DFT results

Formula  Space group  System  Theory  Remark  d(Nb–Nb) (most elongated Nb–Nb bond, shear strain γ = 2.4%) [Å]  d(Nb–Nb) (most elongated Nb–Nb bond, shear strain γ = 3.5%) [Å]  d(Nb–Nb) (most elongated Nb–Nb bond, shear strain γ = 5.2%) [Å]  d(Nb–Nb) (most elongated Nb–Nb bond, shear strain γ = 7%) [Å]  d(Nb–Nb) (most elongated Nb–Nb bond, shear strain γ = 10.5%) [Å]  d(Nb–Nb) (most elongated Nb–Nb bond, shear strain γ = 14%) [Å]
niobium metal  Im-3m  in shear on (110) along [1-11], other stresses relaxed  r²SCAN  the structure may change to another form before the highest stress  2.892  2.907  2.932  2.959  3.004  3.047